According to HISS, a Co interstitial defect in α-Al2O3 (total magnetic moment 0 μB for q = -1 and 1 μB for q = -2) (remark: a lower electronic state was found; the carrier changes its orbital on the way; one vibration describes it poorly; other motions may carry the capture; from an extrapolated curve; such barriers missed their lab check, and real ones can be far lower) has a nonradiative hole capture barrier in the Marcus approximation, charge state -2 before capture of 2.20 eV.